First-principles data

the second intermediate in the aqueous cleavage of the Si-As bond of Si(OH)3-AsH2 (a cluster model of arsenic-doped silicon) by HF2⁻, 3 further explicit waters, etchant at 1 mol/L, associative path; at this point: with the bond broken and a new group on the center
functional: ωB97M-V/SMD//B3LYP-D4
IAO partial charge of the central Si: 1.99 e
IAO charge on the leaving As: -0.60 e
WBI(Si–F, new bond): 0.61

third transition state in the aqueous cleavage of the Si-Ge bond of Si(GeH3)(OH)2-GeH3 (a cluster model of SiGe) by F⁻, 3 further explicit waters, etchant at 1 mol/L, associative path; at this point: H transfer
functional: ωB97M-V/SMD//B3LYP-D4
IAO partial charge of the central Si: 1.60 e
IAO charge on the leaving Ge: -0.10 e

third intermediate in the aqueous cleavage of the Si-Si bond of SiF-Si across the dimer of a nine-atom cage cut from Si(100) and capped with H (a cluster model of silicon) by F⁻, 3 further explicit waters, etchant at 1 mol/L, associative path; at this point: with the bond broken and a new group on the center
functional: ωB97M-V/SMD//B3LYP-D4
IAO partial charge of the central Si: 1.17 e
IAO charge on the leaving Si: -0.44 e
WBI(Si–O, new bond): 0.28

third transition state in the aqueous cleavage of the Si-H bond of Si(BH3⁻)(SiH3)(OH)-H (a cluster model of silicon with boron) by OH⁻, 3 further explicit waters, etchant at 1 mol/L, associative path; at this point: H transfer
functional: ωB97M-V/SMD//B3LYP-D4
remark: continuum solvation is poor at so high a charge
IAO partial charge of the central Si: 1.16 e
IAO charge on the leaving H: -0.48 e

third transition state in the aqueous cleavage of the Si-Si bond of SiF3-Si(SiH3)3 (a cluster model of silicon) by water, 3 further explicit waters, in pure water, associative path; at this point: 3 H transfers
functional: ωB97M-V/SMD//B3LYP-D4
IAO partial charge of the central Si: 2.10 e
IAO charge on the leaving Si: -0.44 e

third transition state in the aqueous cleavage of the Si-Si bond of SiH(OH)-SiH2 in the ring SiH(OH)(SiH2)3 (a cluster model of amorphous silicon) by HF, 3 further explicit waters, etchant at 1 mol/L, associative path; at this point: H transfer
functional: ωB97M-V/SMD//B3LYP-D4
IAO partial charge of the central Si: 1.26 e
IAO charge on the leaving Si: -0.18 e

second transition state in the aqueous cleavage of the Si-Si bond of Si(OH)-Si across the dimer of a nine-atom cage cut from Si(100) and capped with H (a cluster model of silicon) by water, 3 further explicit waters, in pure water, direct path with no adduct; at this point: 2 H transfers
functional: ωB97M-V/SMD//B3LYP-D4
IAO partial charge of the central Si: 1.08 e
IAO charge on the leaving Si: -0.21 e

second intermediate in the aqueous cleavage of the Si-Si bond of Si(OH)3-SiH3 (a cluster model of silicon) by HO2⁻ (keeping its O-O bond), 3 further explicit waters, etchant at 1 mol/L, associative path; at this point: with the bond broken and a new group on the center
functional: ωB97M-V/SMD//B3LYP-D4
IAO partial charge of the central Si: 1.94 e
IAO charge on the leaving Si: -0.27 e

third transition state in the aqueous cleavage of the Si-Si bond of Si(SiH3)2(OH)-SiH3 (a cluster model of silicon) by HF, 6 further explicit waters, etchant at 1 mol/L, associative path; at this point: H transfer
functional: ωB97M-V/SMD//B3LYP-D4
IAO partial charge of the central Si: 1.10 e
IAO charge on the leaving Si: -0.09 e

intermediate in the aqueous cleavage of the Si-Ge bond of Si(GeH3)(OH)2-GeH3 (a cluster model of SiGe) by water (helped by F⁻), 3 further explicit waters, etchant at 1 mol/L, direct path with no adduct; at this point: with the bond broken and a new group on the center
functional: ωB97M-V/SMD//B3LYP-D4
IAO partial charge of the central Si: 1.55 e
IAO charge on the leaving Ge: -0.34 e

second transition state in the aqueous cleavage of the Si-Si bond of Si(OH)F-Si on an edge of a ten-atom cage cut from silicon and capped with H, as on a (100) face (a cluster model of silicon) by water, 3 further explicit waters, in pure water, direct path with no adduct; at this point: 2 H transfers
functional: ωB97M-V/SMD//B3LYP-D4
IAO partial charge of the central Si: 1.61 e
IAO charge on the leaving Si: -0.23 e

second intermediate in the aqueous cleavage of the Si-Si bond of SiH2(SiH3)-SiH3 (a cluster model of silicon) by F⁻ with NH4⁺, 3 further explicit waters, etchant at 1 mol/L, its parts already together, associative path; at this point: with the bond broken and a new group on the center
functional: ωB97M-V/SMD//B3LYP-D4
IAO partial charge of the central Si: 0.89 e
IAO charge on the leaving Si: -0.29 e
WBI(Si–F, new bond): 0.56

third intermediate in the aqueous cleavage of the Si-Sn bond of SiF3-SnH3 (a cluster model of SiGeSn) by water, 3 further explicit waters, in pure water, associative path; at this point: with the bond broken and a new group on the center
functional: ωB97M-V/SMD//B3LYP-D4
IAO partial charge of the central Si: 2.13 e
IAO charge on the leaving Sn: -0.09 e
WBI(Si–O, new bond): 0.87

intermediate in the aqueous cleavage of the Si-Si bond of Si(BH3⁻)(SiH3)(OH)-SiH3 (a cluster model of silicon with boron) by water, 3 further explicit waters, in pure water, direct path with no adduct; at this point: with the bond broken and a new group on the center
functional: ωB97M-V/SMD//B3LYP-D4
IAO partial charge of the central Si: 1.12 e
IAO charge on the leaving Si: -0.26 e

fifth intermediate in the aqueous cleavage of the Si-Si bond of Si(NH2)3-SiH3 (a cluster model of silicon-rich nitride) by HF, 3 further explicit waters, etchant at 1 mol/L, associative path; at this point: with the bond broken and a new group on the center
functional: ωB97M-V/SMD//B3LYP-D4
IAO partial charge of the central Si: 1.84 e
IAO charge on the leaving Si: -0.30 e

intermediate 2 of the SiH(GeH3)F-GeH3 + OH⁻ reaction in water (Si–Ge scission, cluster model of SiGe), 3 further explicit waters, etchant at 1 mol/L, associative path; at this point: with the bond broken and a new group on the center
functional: ωB97M-V/SMD//B3LYP-D4
IAO partial charge of the central Si: 1.31 e
IAO charge on the leaving Ge: -0.41 e
WBI(Si–O, new bond): 0.80

third transition state in the aqueous cleavage of the Si-Si bond of Si(OH)2-Si on an edge of a ten-atom cage cut from silicon and capped with H, as on a (100) face (a cluster model of silicon) by OH⁻, 3 further explicit waters, etchant at 1 mol/L, associative path; at this point: H transfer
functional: ωB97M-V/SMD//B3LYP-D4
IAO partial charge of the central Si: 1.57 e
IAO charge on the leaving Si: -0.18 e

third transition state in the aqueous cleavage of the Si-Si bond of Si(SiH3)(OH)2-SiH3 (a cluster model of silicon) by water (helped by ethylenediamine), 3 further explicit waters, etchant at 1 mol/L, associative path; at this point: H transfer
functional: ωB97M-V/SMD//B3LYP-D4
IAO partial charge of the central Si: 1.52 e
IAO charge on the leaving Si: -0.27 e

transition state 3 of the SiHF2-GeH3 + OH⁻ reaction in water (Si–Ge scission pathway, cluster model of SiGe), 3 further explicit waters, etchant at 1 mol/L, associative path; at this point: H transfer
functional: ωB97M-V/SMD//B3LYP-D4
IAO partial charge of the central Si: 1.78 e
IAO charge on the leaving Ge: -0.22 e

second intermediate in the aqueous cleavage of the Si-Si bond of Si(SiH3)2(OH)-SiH3 (a cluster model of silicon) by HF, 4 further explicit waters, etchant at 1 mol/L, associative path; at this point: with the bond broken and a new group on the center
functional: ωB97M-V/SMD//B3LYP-D4
IAO partial charge of the central Si: 1.07 e
IAO charge on the leaving Si: -0.23 e
WBI(Si–F, new bond): 0.57

second intermediate in the aqueous cleavage of the Si-Si bond of SiH3-SiH3 (a cluster model of silicon) by HO2⁻ (keeping its O-O bond), 3 further explicit waters, etchant at 1 mol/L, associative path; at this point: with the bond broken and a new group on the center
functional: ωB97M-V/SMD//B3LYP-D4
IAO partial charge of the central Si: 1.02 e
IAO charge on the leaving Si: -0.18 e
WBI(Si–O, new bond): 0.68

the intermediate in the aqueous cleavage of the Si-Si bond of SiH3-SiH3 (a cluster model of silicon) by water (helped by F⁻), 3 further explicit waters, etchant at 1 mol/L, direct path with no adduct; at this point: with the bond broken and a new group on the center
functional: ωB97M-V/SMD//B3LYP-D4
IAO partial charge of the central Si: 1.01 e
IAO charge on the leaving Si: -0.24 e
WBI(Si–O, new bond): 0.75

third transition state in the aqueous cleavage of the Si-Si bond of Si(SiH3)2(OH)-SiH3 (a cluster model of silicon) by water, 6 further explicit waters, in pure water, associative path; at this point: H transfer
functional: ωB97M-V/SMD//B3LYP-D4
IAO partial charge of the central Si: 1.05 e
IAO charge on the leaving Si: -0.04 e

the fourth transition state in the aqueous cleavage of the Si-O bond of SiF3-OSi(OH)2F (a cluster model of SiO2) by HF, 3 further explicit waters, etchant at 1 mol/L, associative path; at this point: Si-O breaks
functional: ωB97M-V/SMD//B3LYP-D4
IAO partial charge of the central Si: 2.08 e
IAO charge on the leaving O: -0.90 e

transition state 3 of the Si(GeH3)(OH)2-GeH3 + NH2O⁻ reaction in water (Si–Ge scission pathway, cluster model of SiGe), 3 further explicit waters, etchant at 1 mol/L, associative path; at this point: H transfer
functional: ωB97M-V/SMD//B3LYP-D4
IAO partial charge of the central Si: 1.53 e
IAO charge on the leaving Ge: -0.10 e

third intermediate in the aqueous cleavage of the Si-Ge bond of Si(GeH3)F2-GeH3 (a cluster model of SiGe) by F⁻, 3 further explicit waters, etchant at 1 mol/L, associative path; at this point: with the bond broken and a new group on the center
functional: ωB97M-V/SMD//B3LYP-D4
IAO partial charge of the central Si: 1.70 e
IAO charge on the leaving Ge: -0.37 e
WBI(Si–O, new bond): 0.57

second TS in the aqueous Si-Ge bond-breaking reaction between H3PO4 and the SiH2(GeH3)-GeH3 cluster model of SiGe, 3 further explicit waters, etchant at 1 mol/L, direct path with no adduct; at this point: H transfer
functional: ωB97M-V/SMD//B3LYP-D4
IAO partial charge of the central Si: 0.87 e
IAO charge on the leaving Ge: -0.17 e

the third transition state in the aqueous cleavage of the Si-Si bond of SiH2(OH)-SiH2F (a cluster model of silicon) by OH⁻, 3 further explicit waters, etchant at 1 mol/L, associative path; at this point: H transfer
functional: ωB97M-V/SMD//B3LYP-D4
IAO partial charge of the central Si: 1.35 e
IAO charge on the leaving Si: 0.49 e

second intermediate in the aqueous cleavage of the Si-Si bond of SiH2(OH)-SiH2PH2 (a cluster model of phosphorus-doped silicon) by HF2⁻, 3 further explicit waters, etchant at 1 mol/L, associative path; at this point: with the bond broken and a new group on the center
functional: ωB97M-V/SMD//B3LYP-D4
IAO partial charge of the central Si: 1.42 e
IAO charge on the leaving Si: -0.15 e
WBI(Si–F, new bond): 0.59

the intermediate in the aqueous cleavage of the Si-Si bond of SiH3-SiH3 (a cluster model of silicon) by water (helped by H3PO4), 3 further explicit waters, etchant at 1 mol/L, direct path with no adduct; at this point: with the bond broken and a new group on the center
functional: ωB97M-V/SMD//B3LYP-D4
IAO partial charge of the central Si: 1.01 e
IAO charge on the leaving Si: -0.18 e
WBI(Si–O, new bond): 0.72

third transition state in the aqueous cleavage of the Si-H bond of Si(OH)2F-H by OH⁻, 3 further explicit waters, etchant at 1 mol/L, associative path; at this point: H transfer
functional: ωB97M-V/SMD//B3LYP-D4
IAO partial charge of the central Si: 1.96 e
IAO charge on the leaving H: -0.45 e

third transition state in the aqueous cleavage of the Si-Si bond of SiH2(OH)-Si(SiH3)(GeH3)2 (a cluster model of SiGe) by F⁻, 3 further explicit waters, etchant at 1 mol/L, associative path; at this point: H transfer
functional: ωB97M-V/SMD//B3LYP-D4
IAO partial charge of the central Si: 1.43 e
IAO charge on the leaving Si: -0.26 e